Computed values

| Crystal | Space group | Case | Method | Remark | Core-level N 1s binding-energy shift (relative to the perfect crystal) [eV] |
|---|---|---|---|---|---|
| h-BN | P63/mmc | Be on B's site next to interstitial H, at the measured lattice, charge 0, atom: N with 1 H at 1.03 Å, 2 B at 1.48 Å and 1 Be at 1.65 Å, 1.0 Å from the defect | PBEsol ΔSCF on r2SCAN geometries | such values missed their lab check | 1.18 |